Calculated properties

1. rocksalt InSe (space group #225), +3% uniaxial strain along [001]: r²SCAN density of states N(E) averaged over approximately EF ± 0.2 eV 0.410 states/eV per atom, avg. Fermi velocity vF 9.416 10⁵ m/s, strain energy 1.014 meV/atom, uniaxial stress (tension positive) 0.586 GPa